CdHg$_{5}$Te$_{6}$ (space group No. 157) by PET-OMAD-S (machine-learned potential) => shear modulus (Hill average) 10.64 GPa, Young's modulus (Hill average) 29.22 GPa, highest zone-centre vibration of the computed cell 146.3 cm⁻¹, energy of mixing from HgTe and CdTe in the P63mc structure 1.888 meV/atom, Poisson's ratio (Hill average) 0.373, longitudinal speed of sound in a polycrystal 2.642 km/s
MnFeNiGa (space group No. 216) by PET-OMat-S (machine-learned potential) => shear modulus (Hill average) 80.95 GPa, Young's modulus (Hill average) 210.6 GPa, elastic constant C11 229.1 GPa, elastic constant C12 150.0 GPa, elastic constant C44 130.2 GPa, Poisson's ratio (Hill average) 0.301
Mn$_{6}$Fe$_{6}$CoNi$_{2}$ (space group No. 8) by MACE-MPA-0 (machine-learned potential) => shear modulus (Hill average) 75.25 GPa, Young's modulus (Hill average) 188.7 GPa, highest zone-centre vibration of the computed cell 230.5 cm⁻¹, energy of mixing from Mn2Fe2Ni and Mn2Fe2Co in the R3m structure 4.991 meV/atom, Poisson's ratio (Hill average) 0.254, longitudinal speed of sound in a polycrystal 5.177 km/s
La$_{2}$SnO$_{5}$ (space group No. 55) by HSE06 => shear modulus (Hill average) 69.63 GPa, Young's modulus (Hill average) 182.4 GPa, Poisson's ratio (Hill average) 0.310, longitudinal speed of sound in a polycrystal 5.872 km/s, transverse speed of sound in a polycrystal 3.083 km/s, elastic Debye temperature 431.1 K
Zr$_{2}$Au$_{2}$In (space group No. 136) by MACE-MPA-0 (machine-learned potential) => shear modulus (Hill average) 39.94 GPa, Young's modulus (Hill average) 107.8 GPa, elastic constant C11 160.4 GPa, elastic constant C12 93.29 GPa, elastic constant C13 97.78 GPa, elastic constant C33 175.0 GPa
ordered ZnAl$_{0.5}$Ga$_{1.5}$Se$_{2}$S$_{2}$ (space group No. 16) by PBEsol => shear modulus (Hill average) 30.12 GPa, Young's modulus (Hill average) 75.84 GPa, highest zone-centre vibration of the computed cell 438.5 cm⁻¹, energy of mixing from ZnGa2Se2S2 and ZnAl2Se2S2 in the P-42m structure -8.770 meV/atom, Poisson's ratio (Hill average) 0.259, longitudinal speed of sound in a polycrystal 4.574 km/s
La$_{2}$YLuO$_{4}$Te$_{2}$ (space group No. 38) by HSE06 => shear modulus (Hill average) 29.09 GPa, Young's modulus (Hill average) 77.70 GPa, energy of mixing from LaYO2Te and LaLuO2Te in the I4mm structure -0.103 meV/atom, Poisson's ratio (Hill average) 0.336, longitudinal speed of sound in a polycrystal 4.100 km/s, transverse speed of sound in a polycrystal 2.040 km/s
Ti$_{4}$Co$_{3}$IrAs$_{4}$ (space group No. 215) by SevenNet-l3i5+D3(BJ) (machine-learned potential) => shear modulus (Hill average) 42.51 GPa, Young's modulus (Hill average) 116.2 GPa, highest zone-centre vibration of the computed cell 316.2 cm⁻¹, energy of mixing from TiIrAs and TiCoAs in the F-43m structure 2.674 meV/atom, Poisson's ratio (Hill average) 0.367, longitudinal speed of sound in a polycrystal 5.091 km/s
CaCuCl4 (space group I4/mcm) by PET-OMat-S (machine-learned potential) => shear modulus (Hill average) 13.49 GPa, Young's modulus (Hill average) 36.34 GPa, elastic constant C11 57.11 GPa, elastic constant C12 32.01 GPa, elastic constant C13 25.37 GPa, elastic constant C33 77.99 GPa
SrCa3Al4O10 (space group P1) by rigid-ion Morse (force field) => shear modulus (Hill average) 58.82 GPa, Young's modulus (Hill average) 155.8 GPa, highest zone-centre vibration of the computed cell 820.7 cm⁻¹, Poisson's ratio (Hill average) 0.325, longitudinal speed of sound in a polycrystal 7.723 km/s, transverse speed of sound in a polycrystal 3.935 km/s
YLuZn$_{2}$P$_{2}$O$_{2}$ (space group No. 10) by MACE-MPA-0+D3(BJ) (machine-learned potential) => shear modulus (Hill average) 54.00 GPa, Young's modulus (Hill average) 139.2 GPa, highest zone-centre vibration of the computed cell 468.9 cm⁻¹, energy of mixing from LuZnPO and YZnPO in the R-3m structure -4.256 meV/atom, Poisson's ratio (Hill average) 0.289, longitudinal speed of sound in a polycrystal 5.352 km/s
Pt$_{2}$CoPdNi$_{12}$ (space group No. 42) by EAM (force field) => shear modulus (Hill average) 65.49 GPa, Young's modulus (Hill average) 175.7 GPa, highest zone-centre vibration of the computed cell 297.3 cm⁻¹, energy of mixing from PtCoNi6 and PtPdNi6 in the Pmm2 structure 0.799 meV/atom, Poisson's ratio (Hill average) 0.342, longitudinal speed of sound in a polycrystal 4.880 km/s
Mg$_{3}$PtAl$_{3}$Ge$_{2}$ (space group No. 189) by PET-OMAD-S (machine-learned potential) => shear modulus (Hill average) 42.72 GPa, Young's modulus (Hill average) 109.2 GPa, elastic constant C11 136.5 GPa, elastic constant C12 52.78 GPa, elastic constant C13 56.73 GPa, elastic constant C33 130.9 GPa
ordered Si$_{3.5}$Ge$_{2.5}$C (space group No. 5) by GFN1-xTB (tight binding) => shear modulus (Hill average) 53.84 GPa, Young's modulus (Hill average) 138.1 GPa, Poisson's ratio (Hill average) 0.282, Vickers hardness (empirical estimate) 8.130 GPa
hexagonal perovskite barium nickelate by HISS+SOC => shear modulus (Hill average) 28.90 GPa, Young's modulus (Hill average) 79.38 GPa, elastic constant C11 181.7 GPa, elastic constant C12 69.42 GPa, elastic constant C13 34.68 GPa, elastic constant C33 314.5 GPa
YNbN$_{2}$O (space group No. 46) by MACE-MPA-0+D3(BJ) (machine-learned potential) => shear modulus (Hill average) 68.35 GPa, Young's modulus (Hill average) 182.0 GPa, highest zone-centre vibration of the computed cell 872.0 cm⁻¹, Poisson's ratio (Hill average) 0.331, longitudinal speed of sound in a polycrystal 6.754 km/s, transverse speed of sound in a polycrystal 3.394 km/s
MgIn$_{2}$SnO$_{6}$ (space group No. 146) by PBEsol => shear modulus (Hill average) 71.59 GPa, Young's modulus (Hill average) 186.3 GPa, elastic constant C11 280.5 GPa, elastic constant C12 133.1 GPa, elastic constant C13 96.02 GPa, elastic constant C33 216.7 GPa
ordered Al$_{0.75}$In$_{0.25}$N (space group No. 38) by PET-MAD-S 1.6 (machine-learned potential) => shear modulus (Hill average) 89.82 GPa, Young's modulus (Hill average) 230.6 GPa, energy of mixing from AlN and InN in the P42/mnm structure 66.49 meV/atom, Poisson's ratio (Hill average) 0.284, Vickers hardness (empirical estimate) 13.56 GPa, longitudinal speed of sound in a polycrystal 8.296 km/s
Ca$_{2}$PbBr$_{6}$ (space group No. 12) by SevenNet-l3i5+D3(BJ) (machine-learned potential) => shear modulus (Hill average) 7.14 GPa, Young's modulus (Hill average) 18.84 GPa, Poisson's ratio (Hill average) 0.319
TiCu3Al2 (space group P63/mmc) by PET-OMAD-S (machine-learned potential) => shear modulus (Hill average) 50.30 GPa, Young's modulus (Hill average) 133.0 GPa, elastic constant C11 217.6 GPa, elastic constant C12 116.1 GPa, elastic constant C13 65.61 GPa, elastic constant C33 200.9 GPa
Pd$_{4}$Cu$_{5}$ (space group No. 139) by MACE-MPA-0 (machine-learned potential) => shear modulus (Hill average) 48.26 GPa, Young's modulus (Hill average) 130.3 GPa, elastic constant C11 216.8 GPa, elastic constant C12 86.16 GPa, elastic constant C13 132.3 GPa, elastic constant C33 167.5 GPa
ordered Mg$_{2}$Si$_{0.5}$Ge$_{0.5}$O$_{4}$ (space group No. 26) by SevenNet-0 (machine-learned potential) => shear modulus (Hill average) 64.25 GPa, Young's modulus (Hill average) 161.9 GPa, highest zone-centre vibration of the computed cell 922.4 cm⁻¹, energy of mixing from Mg2SiO4 and Mg2GeO4 in the Pnma structure 2.508 meV/atom, Poisson's ratio (Hill average) 0.260, longitudinal speed of sound in a polycrystal 7.507 km/s
Zr$_{6}$Ni$_{2}$Li$_{3}$CuAl$_{6}$ (space group No. 174) by MACE-MPA-0 (machine-learned potential) => shear modulus (Hill average) 48.88 GPa, Young's modulus (Hill average) 126.5 GPa, highest zone-centre vibration of the computed cell 429.8 cm⁻¹, energy of mixing from Zr3NiCu2Al3 and Zr3NiLi2Al3 in the P-62m structure 1.273 meV/atom, Poisson's ratio (Hill average) 0.294, longitudinal speed of sound in a polycrystal 5.755 km/s
K$_{2}$BeGeCl$_{6}$ (space group No. 146) by MACE-MPA-0 (machine-learned potential) (remark: doubtful: it relaxed to a cell whose proportions differ from the given one's by over 8%) => shear modulus (Hill average) 2.87 GPa, Young's modulus (Hill average) 7.81 GPa, elastic constant C11 16.30 GPa, elastic constant C12 8.86 GPa, elastic constant C13 8.17 GPa, elastic constant C33 8.40 GPa